DFT results

At the r²SCAN+rVV10 level, Ag2SbTe3 (space group Immm) shows a resistivity times mean free path along worst axis of 20.8 ×10⁻¹⁶ Ω m². According to r²SCAN, LaPdAu2Zn2 (space group Cmmm) has a resistivity times mean free path along worst axis of 15.3 ×10⁻¹⁶ Ω m². According to r²SCAN, ScW3B4 (space group Pmm2) has a resistivity times mean free path along worst axis of 30.9 ×10⁻¹⁶ Ω m². According to r²SCAN+rVV10, CrTeI (space group Pmmn) has a resistivity times mean free path along worst axis of 869 ×10⁻¹⁶ Ω m² and a spin polarisation of current of 51 %. According to r²SCAN, ScAu2Zn2 (space group I4/mmm) has a resistivity times mean free path along worst axis of 16.7 ×10⁻¹⁶ Ω m². According to r²SCAN, BaGa3Ge (space group I4mm) has a resistivity times mean free path along worst axis of 102 ×10⁻¹⁶ Ω m². According to r²SCAN, BaSrPt2Ga2 (space group P-3m1) has a resistivity times mean free path along worst axis of 34.5 ×10⁻¹⁶ Ω m². According to r²SCAN, Sr2AgGe2Si (space group Fmmm) has a resistivity times mean free path along worst axis of 163 ×10⁻¹⁶ Ω m². At the r²SCAN level, ZrMnNiSi2 (space group I-4m2) shows a resistivity times mean free path along worst axis of 33.3 ×10⁻¹⁶ Ω m². According to r²SCAN, ZrPd2Si2 (space group Cmc21) has a resistivity times mean free path along worst axis of 30.2 ×10⁻¹⁶ Ω m². At the r²SCAN level, TiNb3Fe8 (space group R3m) shows a resistivity times mean free path along worst axis of 17.0 ×10⁻¹⁶ Ω m² and a spin polarisation of current of -20 %. According to r²SCAN+rVV10, Th6PSe3S2 (space group C2/m) has a resistivity times mean free path along worst axis of 18.6 ×10⁻¹⁶ Ω m². At the r²SCAN level, MgHf4SnC2 (space group P-6m2) shows a resistivity times mean free path along worst axis of 77.7 ×10⁻¹⁶ Ω m². At the r²SCAN level, WFeB3 (space group Cmcm) shows a resistivity times mean free path along worst axis of 16.9 ×10⁻¹⁶ Ω m². At the r²SCAN level, Sc2Mg3Ru (space group P4/mmm) shows a resistivity times mean free path along worst axis of 16.5 ×10⁻¹⁶ Ω m². At the r²SCAN level, Y2Co2Ni15 (space group R-3m) shows a resistivity times mean free path along worst axis of 15.8 ×10⁻¹⁶ Ω m² and a spin polarisation of current of 62 %. At the r²SCAN level, ScFe4Ge6 (space group Fmm2) shows a resistivity times mean free path along worst axis of 371 ×10⁻¹⁶ Ω m². According to r²SCAN, Y3Pd4In7 (space group C2/m) has a resistivity times mean free path along worst axis of 38.2 ×10⁻¹⁶ Ω m². At the r²SCAN level, MnCo3Zn2 (space group Cmmm) shows a resistivity times mean free path along worst axis of 14.1 ×10⁻¹⁶ Ω m² and a spin polarisation of current of 74 %. At the r²SCAN level, SmCoGa5 (space group P4/mmm) shows a resistivity times mean free path along worst axis of 28.9 ×10⁻¹⁶ Ω m². At the r²SCAN level, Ca3AuN (space group Pnma) shows a resistivity times mean free path along worst axis of 23.6 ×10⁻¹⁶ Ω m². At the r²SCAN level, VW8Mo4 (space group R-3m) shows a resistivity times mean free path along worst axis of 11.2 ×10⁻¹⁶ Ω m². According to r²SCAN, La3Au2Zn (space group P4/mmm) has a resistivity times mean free path along worst axis of 18.7 ×10⁻¹⁶ Ω m². According to r²SCAN+rVV10, La6RhSe5 (space group C2/m) has a resistivity times mean free path along worst axis of 39.1 ×10⁻¹⁶ Ω m². According to r²SCAN, La4RhPd2 (space group Cm) has a resistivity times mean free path along worst axis of 27.2 ×10⁻¹⁶ Ω m². According to r²SCAN, Ti2RuGa3 (space group P63/mmc) has a resistivity times mean free path along worst axis of 46.0 ×10⁻¹⁶ Ω m². According to r²SCAN, KMg3In2 (space group Immm) has a resistivity times mean free path along worst axis of 28.2 ×10⁻¹⁶ Ω m². According to r²SCAN, Cu15Al4Si (space group P4/mmm) has a resistivity times mean free path along worst axis of 9.99 ×10⁻¹⁶ Ω m². According to r²SCAN, IrCuIn4 (space group I4/mcm) has a resistivity times mean free path along worst axis of 17.0 ×10⁻¹⁶ Ω m². At the r²SCAN level, MgPdGa5 (space group P4/mmm) shows a resistivity times mean free path along worst axis of 11.3 ×10⁻¹⁶ Ω m². At the r²SCAN level, TaAl (space group Cmmm) shows a resistivity times mean free path along worst axis of 17.8 ×10⁻¹⁶ Ω m². According to r²SCAN, CrRhP (space group Pnma) has a resistivity times mean free path along worst axis of 239 ×10⁻¹⁶ Ω m².